DFT results

Calculations on the (100) surface of HfZrCN (I-4m2) (11.5 Å film) with HSE06 (remark: doubtful: it includes the strain energy of another functional's geometry) yield a specific surface energy of 1.61 J/m^2.

With SevenNet-0 (machine-learned potential), we obtain for the tetragonal Sc4SiSe3(100) surface (I4/mmm, no. 139) (10.8 Å thin film) a specific surface energy of 0.55 J/m^2.